DFT results

Formula & System & Method & Remark & Result \\
\hline
Na and In co-doped wurtzite ZnO (16.7% and 16.7% of cation sites, respectively) & stress-free, one quasi-random Zn32Na8In8O48 cell, uniform polarization reversal through the layered hexagonal structure & GGA-PBEsol & not checked against measurements & switching barrier 45.2 meV per formula unit; energy of the reversed state relative to the start, with the dopants left in place -4.8 meV per formula unit \\
amorphous In-Ga-Zn oxide (In:Ga:Zn = 1:1:2) & In atom (bonded to 5 O; 3.10 Å from the defect) at interstitial H (charge -1; as H on metal; nearest metals Ga at 1.7 Å, Zn at 2.2 Å, In at 2.2 Å, Zn at 2.8 Å and In at 3.1 Å) & HSE06 on r2SCAN geometries & such values missed their lab check, which had only other elements; a learned potential made the glass; usually not the lowest form at this charge; the sign means little, as η is near 1 & quadrupole coupling C_Q of ¹¹⁵In -208 MHz \\
first intermediate in the aqueous cleavage of the Si-P bond of SiH2(OH)-PH2 (a cluster model of phosphorus-doped silicon) by NH2O⁻ & 3 further explicit waters, etchant at 1 mol/L, associative path; at this point: adduct & ωB97M-V/SMD//B3LYP-D4 & - & Si-P Wiberg bond order (bond to the leaving group) 0.88; intrinsic atomic orbital charge on the central Si 1.02 e; intrinsic atomic orbital charge on the leaving P -0.24 e \\
ferroelectric orthorhombic HfO₂ & magnesium-nitrogen pair (Mg_{Hf}–N_{O}), charge +3, at a 3-fold site of O, C1 symmetry, local vibrational mode: the 3rd highest of 3 & r²SCAN & its lab check passed, but had no case like this & harmonic wavenumber 857 cm-1; harmonic wavenumber (¹⁵N in place of ¹⁴N at the defect's N) 852 cm-1 \\
Si at the bcc W Σ3(110) twist grain boundary & one solute atom per 0.85 nm² & r²SCAN & this method missed its lab check & segregation energy from a substitutional site in bulk W (negative if bound) (most stable site) -0.35 eV \\
SrTiO₃ in the perovskite structure with 2 Nd and 2 Al substituting for Sr and Ti, respectively, per 8 f.u. & one quasi-random cell, stress-free, space group Cm, pseudocubic axes a ≤ b ≤ c & PBEsol on r2SCAN+rVV10 geometries & not checked against measurements & mean Born effective charge of Nd along a 4.18 e; mean Born effective charge of Nd along b 4.04 e; mean Born effective charge of Nd along c 4.04 e; mean Born effective charge of Sr along a 2.52 e; mean Born effective charge of Sr along b 2.64 e; mean Born effective charge of Sr along c 2.64 e \\
the gas-phase protolysis Ir(acac)(cod) + H2O2 → Ir(OOH)(cod) + Hacac & Hacac: acetylacetone (enol), acac: acetylacetonate, cod: 1,5-cyclooctadiene & ωB97X-D3(BJ) & a species has a lower, rearranged form; a species is a high-lying singlet, not what would really form & Ir-O distance (new bond in the first product) 1.98 Å; Ir-O Mayer bond order (new bond in the first product) 0.90; Hirshfeld charge on the Ir in the first product 0.21 e \\
amorphous Ga₂O₃ (a-Ga₂O₃) & Ga atom (bonded to 4 O; 3.27 Å from the defect) at an O vacancy (charge +2; the missing O was bonded to 3 Ga; nearest metals Ga at 2.1 Å, Ga at 2.2 Å, Ga at 3.0 Å, Ga at 3.1 Å and Ga at 3.3 Å) & r²SCAN & such values missed their lab check; a learned potential made the glass & quadrupole coupling C_Q of ⁷¹Ga 16.9 MHz; field-gradient asymmetry η 0.58 \\
the reaction Si3H8* → SiH3SiHSiH3* + H* on Si-terminated Mo3Si(110) precovered with 14.8 F per nm² & 1.35 nm² cell & harmonic transition-state theory on rev-vdW-DF2 & this method missed its lab check on clean surfaces' barriers; the surface itself rearranges; the layer rearranges into a lower form than its reference; it may split as it lands; counts from the reactant's rearranged layer; may include a further rebuilding of the surface & log10 of the forward rate constant in s⁻¹ (200 °C) -0.3; log10 of the forward rate constant in s⁻¹ (300 °C) 1.6; log10 of the forward rate constant in s⁻¹ (400 °C) 3.0 \\
OH-terminated α-cristobalite SiO₂(101) with 4.9 OH nm⁻² as single silanols & reaction O-Sn(NMe2)3* + N2H4 → O-Sn(NMe2)2(NHNH2)* + HNMe2 (co-reactant's ligand exchange; following O-H* + Sn(NMe2)4 → O-Sn(NMe2)3* + HNMe2; the grafted Sn is bonded to one O of the surface), 1.63 nm² cell & HSE06-D3(BJ)//r2SCAN+rVV10 & - & calculated gap of the thin slab with its surface states (before the step) 4.55 eV; highest occupied level of the slab (before the step, relative to vacuum) -5.78 eV; lowest unoccupied level of the slab (before the step, relative to vacuum) -1.24 eV; calculated gap of the thin slab with its surface states (after the step, with any gaseous product gone) 4.51 eV; highest occupied level of the slab (after the step, with any gaseous product gone, relative to vacuum) -6.06 eV; lowest unoccupied level of the slab (after the step, with any gaseous product gone, relative to vacuum) -1.55 eV \\
polar o-phase (Pca21) Hf₀.₅Zr₀.₅O₂ (010) film with 6 layers of metal ions and vacuum on both sides & polar axis c, Hf and Zr in alternate planes, with 3 H2O taken up on each face per 27 Å² cell & r2SCAN+rVV10 & not checked against measurements; some molecules are loosely bound and turn easily; sensitive to the arrangement of H & mean bond length in cation layer 1 (counted from the face with the higher vacuum level) 2.135 Å; mean bond length in cation layer 2 (counted from the face with the higher vacuum level) 2.140 Å; mean bond length in cation layer 3 (counted from the face with the higher vacuum level) 2.141 Å; mean bond length in cation layer 4 (counted from the face with the higher vacuum level) 2.141 Å; mean bond length in cation layer 5 (counted from the face with the higher vacuum level) 2.140 Å; mean bond length in cation layer 6 (counted from the face with the higher vacuum level) 2.135 Å \\
a-InGaZnO (In:Ga:Zn = 1:3:2) & O atom (bonded to 2 Ga and 1 Zn; 3.98 Å from the defect) at an O vacancy holding two H (charge +2; as one H on metal and a hydroxyl; the missing O was bonded to 1 Ga and 3 Zn; nearest metals Zn at 1.8 Å, Zn at 1.9 Å, Ga at 2.2 Å, Zn at 2.9 Å and Ga at 3.3 Å) & LAK on r2SCAN geometries & such values missed their lab check; a learned potential made the glass & quadrupole coupling C_Q of ¹⁷O 5.07 MHz \\
polar o-HfO₂ with 6.25% of the cations replaced by K and 4.69% of the O sites left vacant as compensation & stress-free, one quasi-random Hf30K2O61 cell, single domain, axis 1 the long one and 3 along the polarization as counted from fluorite & GGA-PBEsol & not checked against measurements; the polar phase is strongly distorted & elastic constant C11 310 GPa; elastic constant C22 339 GPa; elastic constant C33 342 GPa; elastic constant C23 116 GPa; elastic constant C13 100 GPa; elastic constant C12 118 GPa \\
a-InGaZnO (In:Ga:Zn = 1:4:1) & In atom (with a share of the trapped electrons; neighbours O at 2.14, 2.17, 2.20, 2.27 and 2.49 Å; nearest metal Ga at 2.68 Å; 2.75 Å from the defect) at interstitial H (charge -1; as a hydroxyl; nearest metals Ga at 2.5 Å, In at 2.7 Å, In at 2.8 Å, In at 3.2 Å and Ga at 3.2 Å) & LAK ΔSCF on r2SCAN geometries & not checked against measurements; a learned potential made the glass; metals trap two of the electrons, and in HSE06 such forms are almost never as stable as charge +1; without the cell's charged background, about 0.2 eV higher per unit of positive charge & core-level In 3d binding-energy shift (relative to its element's mean in the defect-free film) -0.69 eV \\
amorphous In-Ga-Zn oxide (In:Ga:Zn = 4:1:1) & O atom (bonded to 3 In; 2.71 Å from the defect) at interstitial H (charge -1; as H on metal; nearest metals Ga at 1.6 Å, In at 2.8 Å, In at 3.1 Å, In at 3.3 Å and Ga at 3.3 Å) & LAK on r2SCAN geometries & such values missed their lab check; a learned potential made the glass; usually not the lowest form at this charge & quadrupole coupling C_Q of ¹⁷O 5.27 MHz \\
(110)-oriented GaAs with an otherwise clean surface and −3.0% in-plane biaxial strain & reaction CH3* + H* → CH4(g) (recombinative desorption) at two bonded surface atoms (Ga-CH3 and As-H), 1.27 nm² cell & r2SCAN+rVV10 & - & Bader charge of the reacting As atom at the transition state -0.56 e; Bader charge of the reacting Ga atom at the transition state 0.87 e; Bader charge of the reacting H atom at the transition state 0.00 e; Bader charge of the reacting C atom at the transition state -0.40 e \\
reaction ScI₃(g) + 5/2 SiH₃Cl(g) → ScSi(s) + 3/2 SiI₂(g) + 5/2 H₂(g) + 5/2 HCl(g), per ScI₃ consumed & - & ωB97M-V with measured sublimation enthalpies and rev-vdW-DF2's formation energy of the solid & this method missed its lab check & reaction enthalpy at 298 K 3.91 eV \\
pristine Ru(0001) slab & gain peak (mostly the C-C stretch of CH bonded to two C and Ru; the 2nd highest in wavenumber of 3 such) in the infrared difference spectrum (after less before, reacting groups only, field normal to the surface, 20 cm-1 line width) of the step RuCp2 → C10H9Ru* + H* (RuCp2 dissociates at a C-H bond of a ring), 1.0 nm² cell & r2SCAN+rVV10 & such values missed their lab check in r2SCAN+rVV10; the product may have lower forms & harmonic wavenumber 1124 cm-1 \\
amorphous InGaZnO4 of low density (5.24 g/cm³) & In atom (bonded to 5 O; 3.83 Å from the defect) at an O vacancy with one H 2.1 Å away (charge -1; as H on metal; the missing O was bonded to 2 Ga and 1 Zn; the metals nearest to the vacant site are Ga at 1.4 Å, Ga at 1.4 Å, Zn at 1.9 Å, Ga at 3.8 Å and In at 3.8 Å) & r²SCAN & not checked against measurements; a learned potential made the glass; metals trap two of the electrons, and in HSE06 such forms are almost never as stable as charge +1; without the cell's charged background, about 0.2 eV higher per unit of positive charge; with the core hole its sign may differ & initial-state In 1s binding-energy shift (relative to its element's mean in the defect-free film) -0.08 eV; initial-state In 1s binding-energy shift (relative to the same atom without the defect) 0.04 eV \\
bilayer of α-In2Se3-type Al2Se3 (fourfold side down) on α-In2Se3-type Al2Se3 (fourfold side up) in AcBbA BaAcB stacking & sites lettered from the bottom, anions in capitals & rev-vdW-DF2 & not checked against measurements & interlayer shear mode of rigid layers 12.5 cm-1; interlayer breathing mode of rigid layers 26.3 cm-1 \\
indium zinc oxide (amorphous, 1 In per 3 Zn) & O atom (bonded to 1 In and 3 Zn; 3.19 Å from the defect) at an O vacancy (charge 0; the missing O was bonded to 2 In and 2 Zn; nearest metals Zn at 1.8 Å, In at 2.2 Å, In at 2.2 Å, Zn at 2.4 Å and Zn at 3.1 Å) & HSE06 on r2SCAN geometries & such values missed their lab check; a learned potential made the glass; it may ionize in a larger cell; the sign means little, as η is near 1 & quadrupole coupling C_Q of ¹⁷O -2.04 MHz \\
rutile GeO2 (P42/mnm) with Si on 4.17% of the Ge sites (1.5×10²¹ cm⁻³) & periodic array of neutral dopants, at the undoped r2SCAN lattice, no spin-orbit coupling & LAK on r2SCAN geometries & not checked against measurements & band velocity relative to the undoped band's (corrected for the array's band folding, conduction band, at the level that one electron per dopant would reach) 0.99; spectral weight kept by the unfolded band (conduction band, at the level that one electron per dopant would reach) 99 %; share of the band on Si (conduction band, at the level that one electron per dopant would reach) 0.7 %; share of the band on the replaced atom before doping (conduction band, at the level that one electron per dopant would reach) 2.4 % \\
polar orthorhombic (Pca21) Hf0.75Zr0.25O2 with Gd on 6.25% of the cation sites and compensating vacancies on 1.56% of the O sites & stress-free, one quasi-random Hf23Zr7Gd2O63 cell, uniform polarization reversal with oxygen crossing the cation planes, through Pbcm & r²SCAN & the same calculation in r2SCAN+rVV10 missed its lab check; real films switch at far lower fields & intrinsic coercive field from the path's steepest slope (forward) 18.6 MV/cm; intrinsic coercive field from the path's steepest slope (backward) 17.9 MV/cm \\
4H-SiC(0001) with 1 ML of OH atop the surface Si atoms & band of the Si-O stretch of OH bonded to Hf and Si (2 modes per cell) at the reacting site after the step O-H* + Hf(NMe2)4 → O-Hf(NMe2)3* + HNMe2, 1.0 nm² cell & r2SCAN+rVV10 & not checked against measurements; an idealized termination; the product may have lower forms & infrared intensity (per cell, field normal to the surface) 38 km/mol \\